Computed values

Calculations on orthorhombic Cr2Mo3O12 with r2SCAN+U yield a crystal density of 3.55 g/cc and an energy relative to competing phases of -21 meV per atom.
With r2SCAN, we obtain for EuBi2O4I [P4/mmm] a crystal density of 8.37 g/cc, an energy relative to competing phases of -76 meV per atom and a cohesive energy of 4.30 eV per atom.
With r2SCAN, we obtain for Li2ZnGe [F-43m] a crystal density of 4.45 g/cc, an energy relative to competing phases of 25 meV per atom and a cohesive energy of 2.49 eV per atom. As measured, Li2ZnGe (low-temperature β, Li2ZnSi type, P-3m1) has a density of 3.77 g/cm³ (X-ray density, X-ray diffraction).
With r2SCAN+rVV10, we obtain for Ta2CS2 [P3m1] a crystal density of 9.19 g/cc, an energy relative to competing phases of -55 meV per atom, a cohesive energy of 7.20 eV per atom and a total DOS at the Fermi energy of 0.02 per eV per atom.